Calculated properties

DFT-LDA predicts that a (010)-oriented surface of lautite (CuAsS) (7.7 Å film) has a mean density of states in a window of roughly ±0.2 eV centred on EF of 0.317 states/eV per atom.